Q: What does r2SCAN give for BeTe (space group F-43m)?
A: The slope of Eg(T) at 300 K from lattice expansion alone is 0.05 meV/K, the implicit (lattice dilation) part of the zero-point bandgap correction is 19 meV and the band gap shift at 300 K due to zero-point and thermal lattice expansion is 26 meV.